Simulation summary

We ran r2SCAN+rVV10 on a free-standing (110)-cut membrane of rutile-structured SnO$_{2}$ (P42/mnm) comprising 4 cationic layers (2 by 1 cell, each surface having taken up 2 NH$_{3}$ for every 43 Å²) (remark: not checked against measurements; sensitive to the arrangement of H) and found that its magnitude of the difference between its faces' vacuum levels is 0.00 eV and its change in ionisation energy from the bare film (from the bulk band edge, mean of both faces) is -2.73 eV. We ran r2SCAN+rVV10 on a T-phase (P42/nmc) Hf$_{0.5}$Zr$_{0.5}$O$_{2}$ (001) film with 6 layers of metal ions and vacuum on both sides (orientation given in the axes of a 3.6 × 3.6 × 5.2 Å cell, Hf planes alternating with Zr planes, 1 HF per surface, in-plane cell area 26 Å²) (remark: not checked against measurements; the film left that phase as it relaxed, and what it became depends on the search; sensitive to the arrangement of H) and found that its magnitude of the difference between its faces' vacuum levels is 0.14 eV. When brookite TiO$_{2}$(210) (Pbca, free-standing slab, 4 cation layers) (reference cell for hkl: 9.2 × 5.4 × 5.1 Å, adsorbate loading per face: 7 H$_{2}$O per 73 Å²) is calculated with LDA on r2SCAN+rVV10 geometries (remark: not checked against measurements; some molecules are loosely bound and turn easily; sensitive to the arrangement of H), the magnitude of the difference between its faces' vacuum levels is 0.02 eV. We ran r2SCAN on r2SCAN+rVV10 geometries on an unsupported (010) nanosheet of 10 cation layers taken from the θ polymorph of Al$_{2}$O$_{3}$ (C2/m) (reference cell for hkl: 11.8 × 2.9 × 5.6 Å, adsorbate loading per face: 3 H$_{2}$O per 64 Å²) (remark: not checked against measurements; sensitive to the arrangement of H) and found that its magnitude of the difference between its faces' vacuum levels is 0.00 eV. We ran LDA on r2SCAN+rVV10 geometries on a free-standing (210) film of 8 cation layers cut from antipolar orthorhombic (Pbca) ZrO2 (indexed on a 10.1 × 5.3 × 5.1 Å cell, with 3 H2O taken up on each face per 74 Å² cell) (remark: not checked against measurements; sensitive to the arrangement of H) and found that its magnitude of the difference between its faces' vacuum levels is 0.01 eV. We ran PBEsol on r2SCAN+rVV10 geometries on a free-standing (0001) film of 4 cation layers cut from hexagonal (P-3m1) La2O3 (indexed on a 3.9 × 3.9 × 6.1 Å cell, 2×2 cell, with 3 HF taken up on each face per 53 Å² cell) (remark: not checked against measurements; the film left that phase as it relaxed, and what it became depends on the search; the phase may yet survive in DFT; sensitive to the arrangement of H) and found that its magnitude of the difference between its faces' vacuum levels is 0.00 eV. When an unsupported ZnO(100) film (NaCl structure, Fm-3m, 8 cation layers) (2 by 2 cell, each surface having taken up 2 H$_{2}$O for every 36 Å²) is calculated with PBEsol on r2SCAN+rVV10 geometries (remark: not checked against measurements; sensitive to the arrangement of H), the magnitude of the difference between its faces' vacuum levels is 0.01 eV.